Calculated properties

* gaseous IrCp(C2H4), name: (cyclopentadienyl)(ethylene)iridium: binary-encounter-Bethe (BEB) theory on Hartree-Fock orbitals with an ωB97M-V threshold (remark: not checked against measurements; Hartree-Fock's electronic state may differ from DFT's) electron-impact total ionization cross section (TICS) at 8 eV 0.239 Å², electron-impact total ionization cross section (TICS) at 10 eV 0.869 Å², electron-impact total ionization cross section (TICS) at 12 eV 2.22 Å², electron-impact total ionization cross section (TICS) at 15 eV 4.65 Å², electron-impact total ionization cross section (TICS) at 20 eV 9.23 Å², electron-impact total ionization cross section (TICS) at 30 eV 15.9 Å²
* gaseous InEt(hmds), name: (bis(trimethylsilyl)amido)(ethyl)indium: binary-encounter-Bethe (BEB) theory on Hartree-Fock orbitals with an ωB97M-V threshold (remark: not checked against measurements) electron-impact total ionization cross section (TICS) at 8 eV 0.238 Å², electron-impact total ionization cross section (TICS) at 10 eV 0.699 Å², electron-impact total ionization cross section (TICS) at 12 eV 1.66 Å², electron-impact total ionization cross section (TICS) at 15 eV 4.53 Å², electron-impact total ionization cross section (TICS) at 20 eV 12.6 Å², electron-impact total ionization cross section (TICS) at 30 eV 23.8 Å²
* gaseous Mg(EtCp), name: (ethylcyclopentadienyl)magnesium: binary-encounter-Bethe (BEB) theory on Hartree-Fock orbitals with an ωB97M-V threshold (remark: not checked against measurements) electron-impact total ionization cross section (TICS) at 8 eV 0.635 Å², electron-impact total ionization cross section (TICS) at 10 eV 1.96 Å², electron-impact total ionization cross section (TICS) at 12 eV 3.31 Å², electron-impact total ionization cross section (TICS) at 15 eV 5.25 Å², electron-impact total ionization cross section (TICS) at 20 eV 9.17 Å², electron-impact total ionization cross section (TICS) at 30 eV 14.6 Å²
* gaseous SiMe2(NEt2), name: (diethylamido)dimethylsilicon: binary-encounter-Bethe (BEB) theory on Hartree-Fock orbitals with an ωB97M-V threshold (remark: not checked against measurements) electron-impact total ionization cross section (TICS) at 8 eV 0.416 Å², electron-impact total ionization cross section (TICS) at 10 eV 0.872 Å², electron-impact total ionization cross section (TICS) at 12 eV 1.45 Å², electron-impact total ionization cross section (TICS) at 15 eV 3.09 Å², electron-impact total ionization cross section (TICS) at 20 eV 7.94 Å², electron-impact total ionization cross section (TICS) at 30 eV 15.1 Å²
* gaseous GaMe2(NMe2), name: (dimethylamido)dimethylgallium: binary-encounter-Bethe (BEB) theory on Hartree-Fock orbitals with an ωB97M-V threshold (remark: not checked against measurements) electron-impact total ionization cross section (TICS) at 8 eV 0.0215 Å², electron-impact total ionization cross section (TICS) at 10 eV 0.425 Å², electron-impact total ionization cross section (TICS) at 12 eV 1.01 Å², electron-impact total ionization cross section (TICS) at 15 eV 2.31 Å², electron-impact total ionization cross section (TICS) at 20 eV 6.04 Å², electron-impact total ionization cross section (TICS) at 30 eV 11.4 Å²
* gaseous Nb(SH), name: (sulfanyl)niobium: binary-encounter-Bethe (BEB) theory on Hartree-Fock orbitals with an ωB97M-V threshold (remark: not checked against measurements; Hartree-Fock's electronic state may differ from DFT's) electron-impact total ionization cross section (TICS) at 8 eV 0.251 Å², electron-impact total ionization cross section (TICS) at 10 eV 0.953 Å², electron-impact total ionization cross section (TICS) at 12 eV 2.30 Å², electron-impact total ionization cross section (TICS) at 15 eV 4.23 Å², electron-impact total ionization cross section (TICS) at 20 eV 6.69 Å², electron-impact total ionization cross section (TICS) at 30 eV 9.23 Å²
* gaseous FeCp2, name: bis(cyclopentadienyl)iron: binary-encounter-Bethe (BEB) theory on Hartree-Fock orbitals with an ωB97M-V threshold (remark: not checked against measurements; its ionization threshold is unsure; Hartree-Fock's electronic state may differ from DFT's; may be too high, from the shift of the highest orbital) electron-impact total ionization cross section (TICS) at 8 eV 1.97 Å², electron-impact total ionization cross section (TICS) at 10 eV 4.55 Å², electron-impact total ionization cross section (TICS) at 12 eV 6.69 Å², electron-impact total ionization cross section (TICS) at 15 eV 9.48 Å², electron-impact total ionization cross section (TICS) at 20 eV 14.8 Å², electron-impact total ionization cross section (TICS) at 30 eV 22.3 Å²
* gaseous Mo(PMe3)2, name: bis(trimethylphosphine)molybdenum: binary-encounter-Bethe (BEB) theory on Hartree-Fock orbitals with an ωB97M-V threshold (remark: not checked against measurements; Hartree-Fock's electronic state may differ from DFT's) electron-impact total ionization cross section (TICS) at 8 eV 4.05 Å², electron-impact total ionization cross section (TICS) at 10 eV 5.76 Å², electron-impact total ionization cross section (TICS) at 12 eV 7.60 Å², electron-impact total ionization cross section (TICS) at 15 eV 10.6 Å², electron-impact total ionization cross section (TICS) at 20 eV 16.9 Å², electron-impact total ionization cross section (TICS) at 30 eV 25.6 Å²
* gaseous IrCp, name: (cyclopentadienyl)iridium: binary-encounter-Bethe (BEB) theory on Hartree-Fock orbitals with an ωB97M-V threshold (remark: not checked against measurements; Hartree-Fock's electronic state may differ from DFT's) electron-impact total ionization cross section (TICS) at 8 eV 0.381 Å², electron-impact total ionization cross section (TICS) at 10 eV 1.15 Å², electron-impact total ionization cross section (TICS) at 12 eV 2.42 Å², electron-impact total ionization cross section (TICS) at 15 eV 4.42 Å², electron-impact total ionization cross section (TICS) at 20 eV 7.95 Å², electron-impact total ionization cross section (TICS) at 30 eV 12.9 Å²
* gaseous IrCp(PH3), name: (cyclopentadienyl)(phosphine)iridium: binary-encounter-Bethe (BEB) theory on Hartree-Fock orbitals with an ωB97M-V threshold (remark: not checked against measurements; Hartree-Fock's electronic state may differ from DFT's) electron-impact total ionization cross section (TICS) at 8 eV 0.444 Å², electron-impact total ionization cross section (TICS) at 10 eV 1.34 Å², electron-impact total ionization cross section (TICS) at 12 eV 2.81 Å², electron-impact total ionization cross section (TICS) at 15 eV 5.15 Å², electron-impact total ionization cross section (TICS) at 20 eV 9.85 Å², electron-impact total ionization cross section (TICS) at 30 eV 16.4 Å²
* gaseous ZrCp2, name: bis(cyclopentadienyl)zirconium: binary-encounter-Bethe (BEB) theory on Hartree-Fock orbitals with an ωB97M-V threshold (remark: not checked against measurements; Hartree-Fock's electronic state may differ from DFT's) electron-impact total ionization cross section (TICS) at 8 eV 1.18 Å², electron-impact total ionization cross section (TICS) at 10 eV 2.70 Å², electron-impact total ionization cross section (TICS) at 12 eV 4.80 Å², electron-impact total ionization cross section (TICS) at 15 eV 7.59 Å², electron-impact total ionization cross section (TICS) at 20 eV 13.0 Å², electron-impact total ionization cross section (TICS) at 30 eV 20.7 Å²
* gaseous AlCl2(AsH3), name: (arsine)dichloroaluminium: binary-encounter-Bethe (BEB) theory on Hartree-Fock orbitals with an ωB97M-V threshold (remark: not checked against measurements) electron-impact total ionization cross section (TICS) at 8 eV 0.149 Å², electron-impact total ionization cross section (TICS) at 10 eV 0.602 Å², electron-impact total ionization cross section (TICS) at 12 eV 1.04 Å², electron-impact total ionization cross section (TICS) at 15 eV 2.88 Å², electron-impact total ionization cross section (TICS) at 20 eV 6.59 Å², electron-impact total ionization cross section (TICS) at 30 eV 11.1 Å²